Calculated properties

transition-state theory on ωB97M-V//r²SCAN+rVV10 gives the reaction O-H* + HfCpCl3 → O-Hf(C5H5)Cl2* + HCl (HfCpCl3 = trichloro(cyclopentadienyl)hafnium) at a full inhibitor layer of acetylacetone (enol) (bound by Hacac + OH* → C5H7O2* + H2O; 3.3 per nm²), less one molecule per cell, on amorphous HfO<sub>2</sub> with 6.7×10¹⁴ OH/cm² (supercell area 1.19 nm², p<sub>gas</sub> = 10 Pa) (remark: not checked against measurements; from a constrained structure, not a true saddle; one patch of a glass that a learned potential made; the inhibitors move aside, over an unknown barrier; the true top may be higher; with estimated vibrations) a log10 of the net turnover frequency in s⁻¹ at 150 °C, neglecting competing reactions of -4.7, a log10 of the net turnover frequency in s⁻¹ at 250 °C, neglecting competing reactions of -4.4 and a log10 of the net turnover frequency in s⁻¹ at 350 °C, neglecting competing reactions of -4.1.
transition-state theory on optB88-vdW//r²SCAN+rVV10 gives the reaction Ru(EtCp)2 → C14H17Ru* + H* (by C-H scission, on the surface's metal atoms; Ru(EtCp)2 = bis(ethylcyclopentadienyl)ruthenium) at a full inhibitor layer of p-toluidine (bound by toluidine → C7H8N* + ½ H2; 5.6 per nm²), less one molecule per cell, on clean TiN(100) (supercell area 1.78 nm², p<sub>gas</sub> = 10 Pa) (remark: not checked against measurements; from a constrained structure, not a true saddle; with estimated vibrations) an Arrhenius parameter E<sub>a</sub> for the rate constant from the adsorbed state at 250 °C of 4.17 eV, a log10 of the rate constant from the adsorbed state in s⁻¹ at 250 °C of -26.7 and a base-10 logarithm of the reactive sticking coefficient, 250 °C of -36.9.
r²SCAN+rVV10 gives the reaction MoO2(acac)2 → MoO(acac)2* + O* (MoO2(acac)2 = bis(acetylacetonato)dioxomolybdenum) at a full inhibitor layer of (dimethylamino)trimethylsilane (bound by SiMe3(NMe2) → SiC5H14N* + ½ H2; 2.0 per nm²) on clean W(110) (1.48 nm² surface unit cell) (remark: not checked against measurements; the inhibitors move aside, over an unknown barrier) a TS energy relative to separated reactants of -2.07 eV, an activation barrier from the adsorbed state of 0.58 eV, a change in transition-state energy on inhibition, inhibited minus uninhibited, most favourable site on each surface of 4.19 eV and an adsorbed-product state energy with respect to the isolated reactants of -3.32 eV.
transition-state theory on rev-vdW-DF2//r²SCAN+rVV10 predicts that the reaction HfCl4 → HfCl4* (between the inhibitors) at a full inhibitor layer of (dimethylamino)dimethyl(octyl)silane (bound by SiMe2(nOct)(NMe2) → SiC12H28N* + ½ H2; 1.9 per nm²), less one molecule per cell, on bare Ru(0001) (1.57 nm² cell, gas at 10 Pa) (remark: not checked against measurements; from a constrained structure, not a true saddle; the inhibitors move aside, over an unknown barrier; the reference layer relaxed to a lower form; the top may be a constrained point on the way into the layer; with estimated vibrations) has a log10 of the net turnover frequency in s⁻¹ at 150 °C, neglecting competing reactions of 4.1, a log10 of the net turnover frequency in s⁻¹ at 250 °C, neglecting competing reactions of 4.0 and a log10 of the net turnover frequency in s⁻¹ at 350 °C, neglecting competing reactions of 3.7.
transition-state theory on r²SCAN+rVV10 predicts that the reaction [C8H17O3P]H* + MoO2Cl2 → [C8H17O3P]MoO2Cl* + HCl at a full inhibitor layer of octylphosphonic acid (bound by OctPO3H2 + OH* → PC8H18O3* + H2O; 4.1 per nm²) on amorphous SiO<sub>2</sub> with 4.1×10¹⁴ OH/cm² (supercell area 1.45 nm², p<sub>gas</sub> = 10 Pa) (remark: not checked against measurements; an unconfirmed saddle; one patch of a glass that a learned potential made; the slab has a lower form; with estimated vibrations) has an Arrhenius parameter E<sub>a</sub> for the rate constant from the adsorbed state at 400 °C of 0.70 eV, a log10 of the forward prefactor in s⁻¹ at 400 °C, with the adsorbed state as the initial state of 11.5, a log10 of the rate constant from the adsorbed state in s⁻¹ at 400 °C of 6.3 and a base-10 logarithm of the reactive sticking coefficient, 400 °C of -7.9.
transition-state theory on rev-vdW-DF2//r²SCAN+rVV10 predicts that the reaction C5H7N2* + H2O → IMe + OH* at a full inhibitor layer of 1,3-dimethylimidazol-2-ylidene (bound by IMe → C5H7N2* + ½ H2; 3.4 per nm²) on clean Cu(111) (supercell area 1.48 nm², p<sub>gas</sub> = 10 Pa) (remark: r2SCAN+rVV10 missed its lab check on layers' densities and losses; the loss may only thin the layer) has a log10 of the net turnover frequency in s⁻¹ at 150 °C, neglecting competing reactions of -4.7, a log10 of the net turnover frequency in s⁻¹ at 250 °C, neglecting competing reactions of -3.7, a log10 of the net turnover frequency in s⁻¹ at 350 °C, neglecting competing reactions of -3.0 and a log10 of the net turnover frequency in s⁻¹ at 450 °C, neglecting competing reactions of -2.5.